First-principles data

Task: estimate the r2SCAN result for Ca1 Pd2 Y2 in P4/mbm.
Answer: elastic tensor component C11 78.2 GPa, elastic tensor component C12 59.9 GPa, elastic tensor component C13 60.2 GPa, elastic tensor component C33 87.6 GPa, elastic tensor component C44 21.8 GPa and elastic tensor component C66 18.0 GPa

Task: estimate the r2SCAN+rVV10 result for Cu1 Se1 Te2 Y4 in P2/m.
Answer: elastic tensor component C44 44.1 GPa, elastic tensor component C55 47.1 GPa, elastic tensor component C66 36.4 GPa, elastic tensor component C15 -17.4 GPa, elastic tensor component C25 22.9 GPa and elastic tensor component C35 -0.8 GPa